Computed values

Calculations on Ga4GeSb2Te in I-42m with PBEsol yield a lowest optical phonon at the zone centre (negative if imaginary) of 52.13 cm⁻¹. Calculations on Ni<sub>2</sub>CoRu in R-3m, rhombohedral with PBEsol yield a lowest optical phonon at the zone centre (negative if imaginary) of 109.6 cm⁻¹. With rVV10, we obtain for NbWS3Se in Pm a lowest optical phonon at the zone centre (negative if imaginary) of 122.9 cm⁻¹. Calculations on Ni<sub>2</sub>Zr<sub>2</sub>Sc in P4/mbm, tetragonal with MACE-MPA-0 (machine-learned potential) yield a lowest optical phonon at the zone centre (negative if imaginary) of 29.85 cm⁻¹. With PET-OMAD-S (machine-learned potential), we obtain for LaBiTe in Pnma a lowest optical phonon at the zone centre (negative if imaginary) of 36.16 cm⁻¹. Calculations on MnK<sub>2</sub>I<sub>5</sub> in I4mm, tetragonal with PBEsol yield a lowest optical phonon at the zone centre (negative if imaginary) of 13.28 cm⁻¹. With PET-OMat-S (machine-learned potential), we obtain for NiZrSi in Imm2, orthorhombic a lowest optical phonon at the zone centre (negative if imaginary) of 100.4 cm⁻¹. Calculations on CuBaBSe<sub>3</sub> in C2/m, monoclinic with SevenNet-l3i5 (machine-learned potential) yield a lowest optical phonon at the zone centre (negative if imaginary) of -38.00 cm⁻¹. With PET-OMAD-S (machine-learned potential), we obtain for RhPtCu2 in R3m a lowest optical phonon at the zone centre (negative if imaginary) of 59.32 cm⁻¹. Calculations on La<sub>2</sub>PTe in R3m, rhombohedral with PET-OMat-S (machine-learned potential) yield a lowest optical phonon at the zone centre (negative if imaginary) of 93.98 cm⁻¹. With PBEsol, we obtain for NiScMg in P4/mmm, tetragonal a lowest optical phonon at the zone centre (negative if imaginary) of 95.24 cm⁻¹. With MACE-MPA-0 (machine-learned potential), we obtain for W<sub>3</sub>HfC<sub>4</sub> in C2/m, monoclinic a lowest optical phonon at the zone centre (negative if imaginary) of -25.45 cm⁻¹. Calculations on CuFrF<sub>3</sub> in I4/mcm, tetragonal with vdW-DF2 yield a lowest optical phonon at the zone centre (negative if imaginary) of 51.12 cm⁻¹. Calculations on Y3AsS2 in Immm with SevenNet-l3i5 (machine-learned potential) yield a lowest optical phonon at the zone centre (negative if imaginary) of 75.31 cm⁻¹. With SevenNet-0 (machine-learned potential), we obtain for CoY<sub>2</sub>MgO<sub>6</sub> in R-3, rhombohedral a lowest optical phonon at the zone centre (negative if imaginary) of 80.35 cm⁻¹. With PBEsol, we obtain for NiPd<sub>2</sub>F<sub>8</sub> in C2/m, monoclinic (remark: not the ground state) a lowest optical phonon at the zone centre (negative if imaginary) of 79.42 cm⁻¹. Calculations on AlSc<sub>5</sub>Mg<sub>4</sub> in P4/mmm, tetragonal with PBEsol yield a lowest optical phonon at the zone centre (negative if imaginary) of 80.69 cm⁻¹. Calculations on Ir<sub>2</sub>HfSc in P4/mmm, tetragonal with PET-MAD-S 1.6 (machine-learned potential) yield a lowest optical phonon at the zone centre (negative if imaginary) of 73.11 cm⁻¹. With MACE-MPA-0+D3(BJ) (machine-learned potential), we obtain for LiCaCoH6 in F-43m a lowest optical phonon at the zone centre (negative if imaginary) of 194.5 cm⁻¹. With PBEsol, we obtain for InNbHf in I4mm, tetragonal a lowest optical phonon at the zone centre (negative if imaginary) of 140.1 cm⁻¹. With PBEsol, we obtain for ordered Mg<sub>0.2</sub>Cd<sub>0.8</sub>O in I4/m, tetragonal a lowest optical phonon at the zone centre (negative if imaginary) of 107.8 cm⁻¹. With PBEsol, we obtain for Ni4CuAl5 in P4/mmm a lowest optical phonon at the zone centre (negative if imaginary) of 96.71 cm⁻¹. Calculations on Sn<sub>2</sub>ZnSr in P2<sub>1</sub>/m, monoclinic with PBEsol yield a lowest optical phonon at the zone centre (negative if imaginary) of 51.77 cm⁻¹. With PET-OMAD-S (machine-learned potential), we obtain for V<sub>5</sub>TaC<sub>6</sub> in C2/m, monoclinic a lowest optical phonon at the zone centre (negative if imaginary) of 70.21 cm⁻¹.